When ZnV3O8 in Iba2 is calculated with r2SCAN+U, the formation energy is -2.27 eV per atom.
We ran DFT-r2SCAN on CuS in R-3m, #166 and found that its formation energy is -0.25 eV per atom. As measured, CuS (P63/mmc) has a formation enthalpy of -53.1 kJ/mol (298 K).